First-principles data

With r2SCAN+rVV10, we obtain for the Ga2Se3 analogue of monolayer α-In2Se3 (at -2% biaxial strain, uniform polarization reversal at fixed lattice, starting with the fourfold metal below and sixfold above, s is the path length over all atoms) (remark: not checked against measurements) a height of the middle anion above the metals' mean at s = 2.18 Å of 0.00 Å.